Simulation summary

formula	symmetry	case	method	remark	result
BaZn2Si2	I4/mmm	r2SCAN structure	r2SCAN+SOC + Boltzmann transport with a constant mean free path	not checked against measurements	three-axis average of the transverse orbital MR at a field-mean free path product of 100 T nm 3.5 %; three-axis average of the transverse orbital MR at a field-mean free path product of 1000 T nm 69 %; longitudinal Lorentz-force magnetoresistance Δρ/ρ0 (three-axis mean, B × mean free path = 100 T nm) 2.0 %; longitudinal Lorentz-force magnetoresistance Δρ/ρ0 (three-axis mean, B × mean free path = 1000 T nm) 25 %
diamond cubic silicon	-	(C(Si) + Cr(i)) complex, charge 0, spin 2, about Cs symmetry, nucleus: C with 3 Si at 1.91 to 1.94 Å and 1 Cr at 2.08 Å, part of the defect, 2.08 Å from the atom with the most spin	DD-PBE0 on HSE06 geometries	rough, as it's sensitive to the k-mesh	¹³C isotropic hyperfine parameter a_iso -7.71 MHz; anisotropic ¹³C HFC A_aniso (A∥ = A_iso + 2A_aniso) -1.77 MHz
non-crystalline In–Ga–Zn oxide with [In]:[Ga]:[Zn] = 3:1:1	-	O atom (bonded to 4 In; 3.00 Å from the defect) at interstitial H (charge -1; as a hydroxyl; nearest metals In at 2.4 Å, In at 2.5 Å, In at 2.9 Å, Ga at 2.9 Å and Ga at 3.3 Å)	LAK on r2SCAN geometries	such values missed their lab check; a learned potential made the glass; metals trap two of the electrons, and in HSE06 such forms are almost never as stable as charge +1	¹⁷O QCC (C_Q) 3.90 MHz
neutral Fe atom interacting with a neutral Kr atom in vacuum	-	lowest electronic state found, spin-unrestricted	scalar-relativistic Hartree-Fock	unlike r2SCAN's	number of excess majority-spin electrons at a distance of 0.35 Å 4; number of excess majority-spin electrons at a distance of 0.5 Å 2; number of excess majority-spin electrons at a distance of 1.3 Å 4; number of excess majority-spin electrons at a distance of 1.4 Å 4; number of excess majority-spin electrons at a distance of 1.5 Å 4; number of excess majority-spin electrons at a distance of 1.6 Å 4
2H-aluminum nitride	-	K(i) center, in the lowest form on its migration path	GGA-PBEsol	depends on the cell's size; a rival form or path lies close; not checked against measurements	relaxation volume ΔV_rel of the +1 charge state, Fermi energy at the valence band edge 19.2 Å^3; relaxation volume ΔV_rel of the +1 charge state, Fermi energy at the conduction band edge 25.8 Å^3
Si at 12.3 atoms per nm² sandwiched between hcp Ru(0001) leads	-	listed from the bottom up, close-packed rows parallel	LAK + Landauer transport	the same calculation in r2SCAN missed its lab check on sharp joins of pure metals; an idealized interface; a lower structure may exist	area-specific resistance 1.28 fΩ m²; mean reflection coefficient for electrons 68.7 %; Landauer conductance divided by cross-sectional area 0.5346 ×10¹⁵ S/m²
CCCH(O)O_ads on molybdenum (321)	-	-	r2SCAN+rVV10//rev-vdW-DF2	the same calculation in rev-vdW-DF2 missed its lab check	formation energy E_f with respect to gaseous CH4, H2O and H2 1.82 eV
C at the coincidence interface of Rh(111) with Ti(0001)	-	one solute atom per 1.00 nm², matched at 16:13 surface cells, rotated by 13.9°, Ti strained by 1.6% and 1.6%	r²SCAN	not checked against measurements; an idealized interface, with no sites tried inside the Ti; a lower structure may exist	energy change on moving the solute from an interstitial site in bulk Rh to the most stable segregation site -0.62 eV